DFT results

crystal  case  method  remark  log10 of the defect diffusion coefficient in cm²/s at 100 °C, with the Fermi level at the CBM and trapping at charge -1  log10 of the defect diffusion coefficient in cm²/s at 200 °C, with the Fermi level at the CBM and trapping at charge -1  log10 of the defect diffusion coefficient in cm²/s at 300 °C, with the Fermi level at the CBM and trapping at charge -1  log10 of the defect diffusion coefficient in cm²/s at 400 °C, with the Fermi level at the CBM and trapping at charge -1
H interstitial defect in amorphous InGaZnO4, cooling rate = 270 K/ps  simulation cell of 168 atoms, sample ID 8  HISS + transition-state theory with r²SCAN prefactors  a learned potential made the glass; the activation energy is too high, to judge by measurements; the highest saddle's energy is only estimated  -17.7  -14.1  -11.8  -10.3